DFT results

When Ru on Si's site in 4H-SiC (space group P63mc) (4H polytype, hexagonal (h) Si site, neutral, 1e20 defects/cm³) is calculated with PBEsol (partly with r2SCAN force constants) + T-matrix and Boltzmann transport (remark: the same calculation in r2SCAN missed its lab check; from a small supercell, whose images affect the defect strongly), the lattice thermal conductivity perpendicular to the c axis at room temperature is 170 W/m-K and the c-axis lattice thermal conductivity κL at room temperature is 150 W/m-K.